Calculated properties

Crystal & Symmetry & System & Functional & Remark & Result & experiment \\
\hline
PtZr3S6Se2 & R-3m & +1.6% uniaxial strain along [0001] & LAK & - & theoretical bandgap 0.70 eV & - \\
hexagonal MgSnSSe & P63mc & - & rev-vdW-DF2 & - & median photon energy of the optical transitions 4.093 eV & - \\
monoclinic AgZnGaS3 & Cm & +2% biaxial strain in the (001) plane & HSE06 & - & longest Zn bond length in the first coordination shell 2.426 Å & - \\
Ir3Pd5 & P4/mmm & - & r²SCAN & - & heat of formation 0.15 eV atom⁻¹ & - \\
trigonal ordered Sn0.8Ge0.2S0.8Se1.2 & P3m1 & +3.6% uniaxial strain along [0001] & rev-vdW-DF2 & - & elastic strain energy 1.903 meV atom⁻¹; axial stress under uniaxial loading (tensile positive) 0.750 GPa & - \\
tetragonal SrMnSb2 & P4/nmm & +0.75% biaxial strain in the (001) plane & HSE06 & - & net magnetization 0.00 μ_B/atom & - \\
orthorhombic NbV5 & Cmmm & -1.5% biaxial strain in the (001) plane, other dimensions held & r²SCAN & - & average nearest-neighbor distance ⟨dNN⟩ 2.529 Å; shortest Nb–neighbor distance in the first coordination shell 2.603 Å; longest Nb bond length in the first coordination shell 3.048 Å & - \\
Pb2TiSnO6 & P4/mmm & - & TPSS & - & theoretical minimum direct band gap 1.892 eV & - \\
monoclinic ordered CdHf0.5Zr0.5N2 & P2/m & on the lattice of Mg2HfZrN4 & HISS+SOC & - & B0 329 GPa & - \\
C4H12I6O4Ta2 & P-1 & - & r2SCAN+D3(BJ) & - & average volume per atom 17.3 Å³/atom & - \\
cubic Co2MnGa & Pm-3m & - & SOGGA & doubtful: the result may owe much to the strain of another method's geometry & electronic density of states near the Fermi level (within about 0.4 eV) 0.833 states/eV per atom & - \\
rhombohedral potassium niobate & R3m & - & r²SCAN & - & Voigt–Reuss–Hill shear modulus 44.50 GPa; Young's modulus E in the Hill approximation 119.4 GPa; elastic stiffness constant C11 235.6 GPa; elastic stiffness constant C12 88.19 GPa; elastic stiffness constant C13 62.13 GPa & - \\
hexagonal lanthanum oxide & P-3m1 & +2.4% shear strain between [0001] and [1-100] & HSE06 & doubtful & hole effective mass mh* harmonically averaged over directions 1.549 m₀ & - \\
monoclinic CrV3P4 & Pm & -2% biaxial strain in the (001) plane & HSE06 & - & theoretical bandgap 0.00 eV & - \\
hexagonal indium selenide bromide & P63mc & - & HSE06+D3 & - & theoretical minimum direct band gap 2.613 eV & - \\
tetragonal Be8CoIrAl2 & P-4m2 & - & HSE06 & - & average volume per atom 9.0 Å³/atom & - \\
tetragonal Zr2N2O & I4/mmm & +3% biaxial strain in the (100) plane & GLLB-SC & - & theoretical bandgap 3.66 eV & - \\
tetragonal ordered LaNi2Ga0.5Al1.5 & P-4m2 & - & r²SCAN & - & heat of formation -0.52 eV atom⁻¹ & - \\
monoclinic Cs2CaZn2S4 & C2/m & +2% uniaxial strain along [010] & r²SCAN & - & average volume per atom 27.0 Å³/atom & - \\
orthorhombic nitrogen & Immm & at 3 GPa & LDA & - & electron effective mass m* 1.13 m₀ & - \\
hexagonal Mo4AuGeC2 & P-6m2 & -2.4% uniaxial strain along [11-20], other dimensions held & HSE06 & - & electronic density of states near the Fermi level (within about 0.2 eV) 0.394 states/eV per atom; elastic strain energy 9.506 meV atom⁻¹; axial stress under uniaxial loading (tensile positive) -9.779 GPa & - \\
hexagonal diamond (carbon) & - & - & GFN1-xTB (tight binding) & without LO-TO splitting & highest phonon wavenumber at q = 0 (without LO–TO splitting) 1330 1/cm & C (diamond, Fd-3m): highest zone-centre phonon = 1332 cm⁻¹ (single crystal, Raman) \\
monoclinic MnPt2Se6 & C2/m & no spin & rev-vdW-DF2 & - & average volume per atom 21.3 Å³/atom & - \\
trigonal Fe8PtNi & P3m1 & - & EAM (force field) & - & average volume per atom 12.0 Å³/atom & - \\
monoclinic ordered Zr0.5Ti0.5S2 & P2/m & -3% biaxial strain in the (100) plane & LDA & - & elastic strain energy 19.62 meV atom⁻¹; ⟨σ∥⟩ (tension positive) -5.214 GPa & - \\
ZrTiSe4 & P2/m & - & OFR2 & - & electronic density of states near the Fermi level (within about 0.2 eV) 0.113 states/eV per atom & - \\
tetragonal V3Fe4 & I4/mmm & +2% biaxial strain in the (001) plane, other dimensions held & GGA-PBEsol & doubtful & net magnetization 0.89 μ_B/atom & - \\
trigonal ordered In0.5Al0.5WO4 & P-3m1 & - & GGA-PBEsol & doubtful & hole effective mass mh* harmonically averaged over directions 2.901 m₀ & - \\
orthorhombic Ti3Pt2NiSi3 & Imm2 & - & revTPSS & - & theoretical bandgap 0.80 eV & - \\
ZrTeSe & P-3m1 & - & r2SCAN+D3(BJ) & - & density ρ 5.858 g cm⁻³; average nearest-neighbor distance ⟨dNN⟩ 2.777 Å; cell parameter a 3.881 Å; cell parameter along the c axis 25.89 Å; mean bond length between the Zr site and its 6 nearest neighbours 2.796 Å & - \\
Ga5AlP2Sb4 & C2 & - & PET-MAD-S 1.6 (machine-learned potential) & - & lowest Γ-point phonon frequency excluding acoustic modes (imaginary reported as negative) 64.86 1/cm & - \\
tetragonal Na3NiO2 & P42/mnm & no spin & GGA-PBEsol & doubtful: the average over energy may be far from the value at the Fermi level itself, and can even change the other way & electronic density of states near the Fermi level (within about 0.4 eV) 0.933 states/eV per atom & - \\